Q: What does MACE-MPA-0 (machine-learned potential) give for the Mg-Lu-Al compound MgLu$_2$Al (Fm-3m)?
A: The ΔH$_f$ is -0.2 eV/atom.

Q: What does DFT-LDA give for technetium mononitride (TcN) (P6$_3$/mmc) (remark: doubtful: it includes the strain energy of another functional's geometry)?
A: The ΔH$_f$ is -0.3 eV/atom.

Q: What does DFT (PBE) give for Lu$_2$AsPO$_8$ (I-4m2) (remark: doubtful: it includes the strain energy of another functional's geometry)?
A: The ΔH$_f$ is -2.5 eV/atom.

Task: estimate the PBE+D3(BJ) result for AlIn$_5$P$_4$As$_2$ (Cm) (remark: doubtful: it includes the strain energy of another functional's geometry).
Answer: ΔH$_f$ -0.2 eV/atom

Task: estimate the DFT (PBE) result for iridium ruthenium germanide (IrRuGe$_2$) (Pmc2$_1$).
Answer: ΔH$_f$ -0.3 eV/atom

Q: What does DFT (PBE) give for In3GaN3As (P3m1) (remark: doubtful: it includes the strain energy of another functional's geometry)?
A: The ΔH$_f$ is 0.2 eV/atom.

Task: estimate the DFT (PBEsol) result for InGaN2 (I-42d).
Answer: ΔH$_f$ -0.3 eV/atom

Task: estimate the MACE-MPA-0 (machine-learned potential) result for Li4SiCO6 (C2).
Answer: ΔH$_f$ -2.1 eV/atom

Task: estimate the PET-OMAD-S (machine-learned potential) result for Hf2VCN2 (P3m1).
Answer: ΔH$_f$ -1.4 eV/atom

Task: estimate the DFT (PBE) result for the Fe-Al-Sn compound Fe$_3$Al$_4$Sn$_6$ (P6$_3$/mmc).
Answer: ΔH$_f$ 0.1 eV/atom

Task: estimate the DFT (PBE) result for B4Al4N5P3 (Pm).
Answer: ΔH$_f$ -0.5 eV/atom

Task: estimate the DFT (PBEsol) result for indium gallium aluminum phosphide (In$_2$GaAlP$_4$) (Cm).
Answer: ΔH$_f$ -0.3 eV/atom